At the r²SCAN+rVV10 with HSE06 band edges level, tetragonal Zr<sub>3</sub>GeO<sub>8</sub>(101) with a hexagonal MoTe<sub>2</sub>(0001) overlayer shows a barrier height for holes going from MoTe<sub>2</sub> to Zr<sub>3</sub>GeO<sub>8</sub> of 1.89 eV and a barrier height for electrons going from Zr<sub>3</sub>GeO<sub>8</sub> to MoTe<sub>2</sub> of -2.62 eV.

At the r²SCAN+rVV10 with HSE06 band edges level, cubic AlSb(111)B with a hexagonal Li<sub>3</sub>As(0001) overlayer shows a barrier height for holes going from Li<sub>3</sub>As to AlSb of -0.300 eV and a barrier height for electrons going from AlSb to Li<sub>3</sub>As of -0.772 eV.

According to r²SCAN+rVV10 with HSE06 band edges, orthorhombic SrCaGe(101) with a tetragonal CsAgO(100) overlayer, coincidence cell 2 has a barrier height for holes going from CsAgO to SrCaGe of -2.29 eV and a barrier height for electrons going from SrCaGe to CsAgO of -0.418 eV.

According to r²SCAN+rVV10 with HSE06 band edges, orthorhombic Ta<sub>3</sub>N<sub>5</sub>(001) with an orthorhombic NdRhO<sub>3</sub>(100) overlayer (remark: 4f levels left out) has a barrier height for holes going from NdRhO<sub>3</sub> to Ta<sub>3</sub>N<sub>5</sub> of -0.529 eV and a barrier height for electrons going from Ta<sub>3</sub>N<sub>5</sub> to NdRhO<sub>3</sub> of -0.502 eV.

According to r²SCAN+rVV10 with HSE06 band edges, rhombohedral Al<sub>2</sub>O<sub>3</sub>(01-12) with a cubic KCl(100) overlayer has a barrier height for holes going from KCl to Al<sub>2</sub>O<sub>3</sub> of -0.472 eV and a barrier height for electrons going from Al<sub>2</sub>O<sub>3</sub> to KCl of -2.07 eV.

At the r²SCAN+rVV10 with HSE06 band edges level, R-3c InF3(01-12) on Pn-3m Cu2O(111) shows a barrier height for holes going from InF<sub>3</sub> to Cu<sub>2</sub>O of -4.87 eV and a barrier height for electrons going from Cu<sub>2</sub>O to InF<sub>3</sub> of -0.385 eV.

At the r²SCAN+rVV10 with HSE06 band edges level, P-6m2 GaSe(0001) on I41/amd ScPO4(100) shows a barrier height for holes going from GaSe to ScPO<sub>4</sub> of 3.63 eV and a barrier height for electrons going from ScPO<sub>4</sub> to GaSe of -1.30 eV.

At the r²SCAN+rVV10 with HSE06 band edges level, orthorhombic Ca<sub>2</sub>Si(100) with a cubic MgO(100) overlayer shows a barrier height for holes going from MgO to Ca<sub>2</sub>Si of -4.34 eV and a barrier height for electrons going from Ca<sub>2</sub>Si to MgO of 1.68 eV.

According to r²SCAN+rVV10 with HSE06 band edges, tetragonal CuInSe<sub>2</sub>(103) with a tetragonal ZnSiAs<sub>2</sub>(100) overlayer has a barrier height for holes going from ZnSiAs<sub>2</sub> to CuInSe<sub>2</sub> of -0.0567 eV and a barrier height for electrons going from CuInSe<sub>2</sub> to ZnSiAs<sub>2</sub> of 0.896 eV.

According to r²SCAN+rVV10 with HSE06 band edges, Fm-3m CaF2(110) on P21/c LaTaO4(100) has a barrier height for holes going from CaF<sub>2</sub> to LaTaO<sub>4</sub> of -2.48 eV and a barrier height for electrons going from LaTaO<sub>4</sub> to CaF<sub>2</sub> of 2.02 eV.

At the r²SCAN+rVV10 with HSE06 band edges level, rhombohedral Sr<sub>3</sub>V<sub>2</sub>O<sub>8</sub>(01-12) with a tetragonal HfSiO<sub>4</sub>(110) overlayer, coincidence cell 2 shows a barrier height for holes going from HfSiO<sub>4</sub> to Sr<sub>3</sub>V<sub>2</sub>O<sub>8</sub> of -1.32 eV and a barrier height for electrons going from Sr<sub>3</sub>V<sub>2</sub>O<sub>8</sub> to HfSiO<sub>4</sub> of 0.734 eV.

According to r²SCAN+rVV10 with HSE06 band edges, orthorhombic Zn<sub>2</sub>SnO<sub>4</sub>(010) [spinel (110)] with a cubic TiNiSn(110) overlayer has a barrier height for holes going from TiNiSn to Zn<sub>2</sub>SnO<sub>4</sub> of 2.38 eV and a barrier height for electrons going from Zn<sub>2</sub>SnO<sub>4</sub> to TiNiSn of 0.156 eV.

According to r²SCAN+rVV10 with HSE06 band edges, P3121 AlAsO4(0001) on Fd-3m Si(111) has a barrier height for holes going from AlAsO<sub>4</sub> to Si of -5.08 eV and a barrier height for electrons going from Si to AlAsO<sub>4</sub> of 0.0325 eV.

At the r²SCAN+rVV10 with HSE06 band edges level, hexagonal YCuO<sub>2</sub>(10-10) with a monoclinic SrGeO<sub>3</sub>(11-1) overlayer shows a barrier height for holes going from SrGeO<sub>3</sub> to YCuO<sub>2</sub> of -2.94 eV and a barrier height for electrons going from YCuO<sub>2</sub> to SrGeO<sub>3</sub> of -1.60 eV.

At the r²SCAN+rVV10 with HSE06 band edges level, cubic Si(110) with a monoclinic Ca<sub>3</sub>WO<sub>6</sub>(001) overlayer shows a barrier height for holes going from Ca<sub>3</sub>WO<sub>6</sub> to Si of -3.47 eV and a barrier height for electrons going from Si to Ca<sub>3</sub>WO<sub>6</sub> of 0.0362 eV.

At the r²SCAN+rVV10 with HSE06 band edges level, TiO<sub>2</sub>(100) [P4<sub>2</sub>/mnm] with a trigonal SrMg<sub>2</sub>N<sub>2</sub>(10-11) overlayer shows a barrier height for holes going from SrMg<sub>2</sub>N<sub>2</sub> to TiO<sub>2</sub> of 2.25 eV and a barrier height for electrons going from TiO<sub>2</sub> to SrMg<sub>2</sub>N<sub>2</sub> of 1.82 eV.